Computed values

Formula, Space group, System, Functional, Result
tetragonal CaZnPF, P4/nmm, temperature: 600 K, r2SCAN, "lattice thermal conductivity along the a axis 2.9 W m-1 K-1; b-axis lattice thermal conductivity 2.9 W m-1 K-1; κL,c 1.6 W m-1 K-1"
rhombohedral dichromium trisulfide, -, temperature: 300 K, r2SCAN, intragrain lattice thermal conductivity along a for a grain size of 100 nm 9.2 W m-1 K-1; phonon thermal conductivity in the b direction inside one 100 nm grain 9.2 W m-1 K-1; c-axis lattice thermal conductivity of a single 100 nm grain 6.1 W m-1 K-1
α-titanium, P6_3/mmc, temperature: 600 K, r2SCAN, cubic-to-harmonic force ratio in percent at classical thermal displacements 21; 4ph percentage of the scattering rate of heat-carrying modes 10; coherences' conductivity κC as a percentage of total lattice thermal conductivity 3
tetragonal LiCaUF8, I-4, -, r2SCAN+U, convex hull distance ΔE_hull 56 meV/atom; density ρ 4.86 g/cm3